| Formula | Symmetry | Method | Rigidity modulus [GPa] | Tensile modulus [GPa] |
|---|---|---|---|---|
| Fe₅B₂ | C2/c | r2SCAN | 86 | 226 |
| Zr2Fe3Ga | P63/mmc | r2SCAN | 76 | 191 |
| TiTaN | P4/nmm | r2SCAN | 100 | 265 |
| TaAsTe | Immm | r²SCAN+rVV10 | 62 | 156 |